crystal & system & functional & remark & net Mo loading per cycle at T = 100 °C [atoms/nm²] & net Si loading per cycle at T = 100 °C [atoms/nm²] & net Mo loading per cycle at T = 200 °C [atoms/nm²] & net Si loading per cycle at T = 200 °C [atoms/nm²] \\
\hline
thermal ALD MoSi2 from MoF6 + SiH4 + H2 (in that order) on Mo/Si-terminated tetragonal MoSi2(110) & doses: 10 Pa for 2 s then 100 Pa for 10 s then 100 Pa for 10 s, with 5 s purges & a mean-field microkinetic model on r2SCAN+rVV10//rev-vdW-DF2 (worse than guessing on published processes) & this model missed its lab check; some by-products' volatility is assumed; saturation is unsure, as dense layers rebuild the surface; no growth of MoSi2; that may be false, as this functional puts deposition too far uphill; the amount may depend on the film's assumed reach & 0.00 & 0.00 & 0.00 & 0.00 \\